bare Ru(0001), ordered monolayer of the carboxylic acid C7HF5O2 (R-COOH → RCOO* + ½ H2, R = pentafluorophenyl) / rev-vdW-DF2 (remark: not checked against measurements; a small difference, which magnifies errors) / reaction energy ΔEr per molecule inserted into the monolayer (from 2.65 to 3.17 molecules/nm², negative if downhill): -2.3 eV / reaction energy ΔEr per molecule inserted into the monolayer (from 3.17 to 3.97 molecules/nm², negative if downhill): -2.1 eV
the second transition state in the aqueous cleavage of the Si-C bond of Si(OH)F2-CH2SiH3 (a cluster model of SiC or SiCO) by H3PO4, 3 further explicit waters, etchant at 1 mol/L, associative path; at this point: Si-C breaks and 2 H transfers / B3LYP-D4/C-PCM / internuclear distance of the scissile Si–C bond to the leaving group: 1.982 Å / magnitude of the imaginary vibrational frequency: 1233 cm-1
β-Ga2O3 (space group C2/m), Os on Ga's site, charge +2, spin 3/2, on the Ga site with 6 O at a mean 2.00 Å, about Cs symmetry, nucleus: Ga with 6 O at 1.90 to 2.19 Å, 3.14 Å from the atom with the most spin, mean of 2 alike / r2SCAN on HSE06 geometries (remark: the sign means little, as η is near 1) / nuclear quadrupole coupling constant (NQCC) of gallium-69: -14.4 MHz
cubic diamond (carbon), Ag substitutional, charge +1, spin 1, about C3v symmetry, nucleus: C with 4 C at 1.52 to 1.55 Å, 2.27 Å from the atom with the most spin, mean of 6 alike / HSE / isotropic ¹³C hyperfine coupling constant: 16.7 MHz / axial component b of the carbon-13 hyperfine tensor (A∥ = a + 2b): 2.39 MHz / Voronoi atomic spin population ρ: 0.036 electrons / site-projected net spin of s character (PAW sphere): 0.005 electrons / net p-electron spin within the atom's projector augmented-wave sphere: 0.022 electrons